hydrogen-terminated germanium (110) with one Ge-H bond per top-layer atom, etch step (*Ge)(*GeH)2Ge(CH3) + H2O(g) → (*Ge)(*GeH)Ge(CH3)(OH) + *GeH2 (H2O breaking the Ge-Ge chain bond), 1.36 nm² supercell | r²SCAN+rVV10 (remark: the saddle covers only part of the step) | vibrational zero-point correction to ΔE‡ with respect to the pre-reaction adsorption complex -0.06 eV | ZPE(TS) − ZPE(separated reactants) -0.03 eV
hydroxylated monoclinic ZrO$_{2}$(-111), with 2.3 terminal OH, 2.3 bridging OH and 2.3 H$_{2}$O per nm², reaction O-H* + AlCl3 → O-AlCl2* + HCl (first ligand exchange), 1.33 nm² surface cell | r²SCAN+rVV10 (remark: other bonds change too) | ΔZPE‡ relative to the adsorbed pre-reaction complex -0.10 eV | zero-point energy of the transition state relative to that of the isolated reactants -0.09 eV | vibrational zero-point energy of the separated products relative to the separated reactants -0.10 eV
α-cristobalite SiO2(101) with 4.9 single silanols per nm², reaction Zr-O-H* + Zr(NMe2)4 → Zr-O-Zr(NMe2)3* + HNMe2 (next cycle's ligand exchange; following O-H* + ZrCl4 → O-ZrCl3* + HCl and then O-ZrCl3* + H2O → O-ZrCl2(OH)* + HCl and then O-ZrCl2(OH)* + H2O → O-ZrCl(OH)2* + HCl and then O-ZrCl(OH)2* + H2O → O-Zr(OH)3* + HCl; the grafted Zr is bonded to one O and one OH of the surface), 1.63 nm² cell | r²SCAN+rVV10 | ΔZPE‡ relative to the adsorbed pre-reaction complex -0.03 eV | zero-point energy of the transition state relative to that of the isolated reactants 0.03 eV | ΔZPE_ads (pre-reaction state) 0.06 eV | vibrational zero-point energy of the separated products relative to the separated reactants 0.09 eV
Si$_{0.5}$Ge$_{0.5}$(100)-(2×1) slab with every dimer atom bonded to a single Cl, etch step (*Ge)(*Si)(*SiCl)GeCl + Cl(g) → (*Si)(*SiCl)GeCl2 + *Ge• (Cl• breaking the Ge-Ge back bond), at a site where one Ge atom starts bonded to Cl at 2.16, Si at 2.41, Si at 2.47, Ge at 2.44 Å, 1.22 nm² cell | r²SCAN+rVV10 (remark: a structure isn't fully relaxed; its electronic state is in doubt; one random arrangement of the alloy; other bonds change too; the saddle may be that of another motion) | zero-point correction to the activation barrier (from an intermediate) -0.02 eV
H-passivated GaN(000-1), reaction CH3(g) + H* → CH4(g) (abstraction by a radical) at a surface N atom, H adatoms at 0.75 per surface atom, 1.05 nm² cell | r²SCAN+rVV10 | ΔE$_{ZPE}$ of the intrinsic activation barrier (adsorbed state → TS) -0.09 eV | ΔZPE of the transition state relative to the separated reactants -0.04 eV | zero-point vibrational contribution to ΔE$_{ads}$ in the pre-reaction state 0.05 eV | zero-point vibrational contribution to the energy of reaction, from isolated reactants to isolated products 0.08 eV
bare Co(0001) facet, reaction AlMe2* → AlMe* + Me* (further dissociation; following AlMe3 → AlMe2* + Me*; the grafted Al is bonded to three Co of the surface), surface cell area 0.84 nm² | r²SCAN+rVV10 | ZPE correction to E$_{a}$ (initial state of the path as reference) 0.00 eV | zero-point energy correction to the reaction energy -0.01 eV
fivefold site of GaF$_{3}$(01-12), ligand transfer F* + BCl3 → Cl* + BFCl2, which hands Cl to a top Ga atom (originally bonded to 5 F; already with 1 Cl in place of as many F), surface unit cell of 2.01 nm² | r²SCAN+rVV10 (remark: other bonds change too) | zero-point correction to the activation barrier (from an intermediate) 0.00 eV | zero-point correction to the apparent activation barrier, measured from the separated reactants 0.04 eV
H-covered Si(111), reaction Cl(g) + H* → HCl(g) (abstraction by a radical) at a surface Si atom, 1.15 nm² cell | r²SCAN+rVV10 (remark: a state is metallic, and so sensitive to the k-mesh; other bonds change too; the surface has already gained unpaired spins) | ΔZPE‡ relative to the adsorbed pre-reaction complex -0.07 eV
(2×1)-reconstructed Si(100) surface with each dimer atom capped by a single H, etch step Br2(g) → Br (held as an anion, near the surface but with no covalent bond to it) + Br (on a further Si and its neighbour Si), with the surface's Si-Si parted (the first reaction of Br2 near the Si-Si dimer bond of (*Si)2(*SiH)SiBr), 1.18 nm² supercell | r²SCAN+rVV10 | vibrational zero-point correction to ΔE‡ with respect to the pre-reaction adsorption complex 0.01 eV | ZPE(TS) − ZPE(separated reactants) 0.00 eV | vibrational zero-point correction to ΔE$_{ads}$ of the unreacted molecule 0 eV | zero-point term in the energy of reaction, referenced to the separated reactants 0.02 eV
Cl-covered Ge(001)-2×1, reaction AsH3(g) + Cl* → AsH2* + HCl(g) (exchange with a surface group; the two bonds swap partners) at a surface Sn atom next to Ge, 2.56 nm² cell | r²SCAN+rVV10 | ΔE$_{ZPE}$ of the intrinsic activation barrier (adsorbed state → TS) -0.06 eV | ΔZPE of the transition state relative to the separated reactants 0.00 eV | zero-point vibrational contribution to ΔE$_{ads}$ in the pre-reaction state 0.05 eV | zero-point vibrational contribution to the energy of reaction, from isolated reactants to isolated products -0.01 eV
diamond(001) (2×1), H-covered apart from the site, reaction NH2* → NH* + H* (decomposition of an adsorbed fragment; the group's H moves to a surface C atom that is bonded to its site) at the two atoms of one dimer (C-NH2 and bare C), surface cell area 1.01 nm² | r²SCAN+rVV10 | ZPE correction to E$_{a}$ (initial state of the path as reference) -0.16 eV | zero-point energy correction to the reaction energy -0.05 eV
(100) surface of LiF, ligand transfer F* + BFCl2 → Cl* + BF2Cl, which hands Cl to a top Li atom (originally bonded to 5 F), surface unit cell of 1.18 nm² | r²SCAN+rVV10 (remark: the saddle covers only a later part of the step) | change in zero-point energy from the adsorbed state to the transition state 0.01 eV | zero-point correction to the apparent activation barrier, measured from the separated reactants 0.02 eV